First-principles data

Calculations on Ba₃SnTe₄ (Pm3̄m) with LDA yield a m_e* of 0.14 m0.
Calculations on Cs₂AuBr (P4/mmm) with r2SCAN yield a m_e* of 0.35 m0.
With PBEsol, we obtain for YGa₄N₅ (I4/m) a m_e* of 0.26 m0.
With v2-sregTM, we obtain for BeMg₃Te₃S (Cm) a m_e* of 0.44 m0.
Calculations on Cs₃TaO₂S₂ (Imm2) with r2SCAN yield a m_e* of 0.56 m0.
With r2SCAN+D3(BJ), we obtain for Y₄S₄TeSe (C2/m) a m_e* of 0.45 m0.
With HISS, we obtain for CsRb₃Au₂HCl (Pm) a m_e* of 0.60 m0.
With r2SCAN, we obtain for Cd₃STeSe (Cm) a m_e* of 0.11 m0.